Calculated properties

RPBE predicts that H2S on θ = 0.5 ML O (threefold hollows, 2×1) on Mo(110) (intact molecule, surface coverage 0.89 nm^-2) (remark: at best metastable, as a reacted form is lower in r2SCAN+rVV10) has a d_min(S_ads-Mo_surf) of 2.74 angstrom.